Within a collision-limit estimate on ωB97M-V//PBE0-D3(BJ), the gas-phase reaction W(OMe)5 → W(OMe)4 + OMe (remark: not checked against measurements) is found to have a log10 of an upper bound on the high-pressure rate constant in s⁻¹ (200 °C) of -15.2, a log10 of an upper bound on the high-pressure rate constant in s⁻¹ (300 °C) of -9.4 and a log10 of an upper bound on the high-pressure rate constant in s⁻¹ (400 °C) of -5.3.
Within a collision-limit estimate on ωB97M(2)//PBE0-D3(BJ), the gas-phase reaction PbMe → Pb + Me (remark: not checked against measurements; spin-orbit coupling is treated only roughly) is found to have a log10 of an upper bound on the high-pressure rate constant in s⁻¹ (200 °C) of -0.9, a log10 of an upper bound on the high-pressure rate constant in s⁻¹ (300 °C) of 1.9 and a log10 of an upper bound on the high-pressure rate constant in s⁻¹ (400 °C) of 3.8.
the gas-phase reaction Hf(NMe2)3(OSiH3) → Hf(NMe2)3 + OSiH3 was studied in a collision-limit estimate on CCSD(T)//PBE0-D3(BJ) (remark: not checked against measurements), where its log10 of an upper bound on the high-pressure rate constant in s⁻¹ (200 °C) equals -47.5, its log10 of an upper bound on the high-pressure rate constant in s⁻¹ (300 °C) equals -35.9 and its log10 of an upper bound on the high-pressure rate constant in s⁻¹ (400 °C) equals -27.7.
the gas-phase reaction [InMe2(SMe)]2 → 2 InMe2(SMe) was studied in a collision-limit estimate on r2SCAN-D4//PBE0-D3(BJ) (remark: not checked against measurements), where its log10 of an upper bound on the high-pressure rate constant in s⁻¹ (200 °C) equals 2.9, its log10 of an upper bound on the high-pressure rate constant in s⁻¹ (300 °C) equals 5.8 and its log10 of an upper bound on the high-pressure rate constant in s⁻¹ (400 °C) equals 7.9.
the gas-phase reaction Li(iPr-fmd) → Li + iPr-fmd (iPr-fmd: N,N'-diisopropylformamidinato) was studied in a collision-limit estimate on ωB97M-V//PBE0-D3(BJ) (remark: not checked against measurements), where its log10 of an upper bound on the high-pressure rate constant in s⁻¹ (200 °C) equals -25.2, its log10 of an upper bound on the high-pressure rate constant in s⁻¹ (300 °C) equals -17.8 and its log10 of an upper bound on the high-pressure rate constant in s⁻¹ (400 °C) equals -12.6.
Within a collision-limit estimate on CCSD(T)//PBE0-D3(BJ), the gas-phase reaction HfCl4 → HfCl3 + Cl (remark: not checked against measurements) is found to have a log10 of an upper bound on the high-pressure rate constant in s⁻¹ (200 °C) of -38.0, a log10 of an upper bound on the high-pressure rate constant in s⁻¹ (300 °C) of -28.4 and a log10 of an upper bound on the high-pressure rate constant in s⁻¹ (400 °C) of -21.6.
the gas-phase reaction GaMe2(OEt) → GaMe(OEt) + Me was studied in a collision-limit estimate on PBE0-D3(BJ) (remark: not checked against measurements), where its log10 of an upper bound on the high-pressure rate constant in s⁻¹ (200 °C) equals -14.9, its log10 of an upper bound on the high-pressure rate constant in s⁻¹ (300 °C) equals -9.1 and its log10 of an upper bound on the high-pressure rate constant in s⁻¹ (400 °C) equals -5.0.
the gas-phase reaction ZrCp2(OEt)2 → ZrCp2(OEt) + OEt was studied in a collision-limit estimate on ωB97M-V//PBE0-D3(BJ) (remark: not checked against measurements), where its log10 of an upper bound on the high-pressure rate constant in s⁻¹ (200 °C) equals -22.1, its log10 of an upper bound on the high-pressure rate constant in s⁻¹ (300 °C) equals -14.6 and its log10 of an upper bound on the high-pressure rate constant in s⁻¹ (400 °C) equals -9.3.